Na4BeAs2 (space group R-3m), temperature: 300 by Boltzmann equation in r2SCAN+rVV10 → direction-averaged lattice thermal conductivity κL at 300 K from dispersion-corrected r2SCAN 2.35 W m⁻¹ K⁻¹